DFT results

According to HSE, the N<sub>O</sub>-H<sub>i</sub> complex in monoclinic hafnium oxide (charge -1, spin 1/2, on the O site with 3 Hf at a mean 2.08 Å, about C1 symmetry, nucleus: Hf with 7 O at 2.05 to 2.26 Å, 5.71 Å from the atom with the most spin) (remark: hardly checked against measurements for such a metal; this charge is never the stable one; the orbital term is left out, and may be large; the isotropic part lacks core polarization) has a Hf-177 isotropic HFCC of 17.1 MHz and a ¹⁷⁷Hf dipolar HFC A<sub>dip</sub> (A∥ = A<sub>iso</sub> + 2A_dip) of -0.43 MHz.